Calculated properties

Compound; Symmetry; Method; Result
RuYbH3; Pm-3m, cubic; DFT-r2SCAN; "ρ 9.75 g/cm3; cohesive energy E_c 3.58 eV atom⁻¹; DOS at E_F 0.887 per eV per atom"
AlReTh; Imm2, orthorhombic; r2SCAN+rVV10; atomic volume 19.8 Å^3/atom
Mg2TlLiTe3; P3m1, trigonal; DFT-r2SCAN; net magnetization 0.00 Bohr magnetons per atom
Cu2P2SeS; P21; DFT-r2SCAN; "ρ 4.57 g/cm3; energy relative to competing phases 42 meV per atom; cohesive energy E_c 3.54 eV atom⁻¹"